First-principles data

With r2SCAN+rVV10, we obtain for InGaAl2N4 (Pmn21) an enthalpy of formation of -1.03 eV per atom.
With r2SCAN+rVV10, we obtain for Nb3N2 (P6_322, hexagonal) an enthalpy of formation of -1.17 eV per atom.
Calculations on V5Ta9Ti4Ge6C12 (Cm, monoclinic) with r²SCAN yield an enthalpy of formation of -0.69 eV per atom.
With r²SCAN, we obtain for AlScYLaO6 (P-1, triclinic) an enthalpy of formation of -3.70 eV per atom.
With PBEsol, we obtain for ReW4 (I4/mmm, tetragonal) an enthalpy of formation of 0.05 eV per atom.
With r²SCAN, we obtain for AlB2-type ZrB2 an enthalpy of formation of -1.06 eV per atom. As measured, ZrB2 (P6/mmm) has a formation enthalpy of -326.6 kJ/mol (hexagonal, 298 K).
Calculations on ZrTa2C2 (Immm) with r²SCAN yield an enthalpy of formation of -0.77 eV per atom.
With r²SCAN, we obtain for Nb2BS (P6_3/mmc, hexagonal) an enthalpy of formation of -1.02 eV per atom.